{"compound": "Co solute at the Rh(111)∥bcc-Ta(110) CSL interface", "system": "most favourable solute site, one atom per 0.75 nm² of interface, 6:5 surface-cell matching, twisted by 19.5°, Ta lattice strained -0.4% and -2.4%", "method": "r2SCAN", "remark": "an idealized interface, with no sites tried inside the Ta", "nearest Rh neighbour distance from the Co solute [Å]": 2.61, "atoms-in-molecules (AIM) charge of the Co solute atom [e]": 0.48, "μ_Hirshfeld(Co solute) [μB]": 2.12, "Voronoi volume of the Co solute [Å3]": 13.5}